DFT results

Compound; Space group; Method; Directional harmonic mean hole mass ⟨1/m_h*⟩⁻¹ [mₑ]
HfSi2C3; P63mc; DFT-PBEsol; 0.464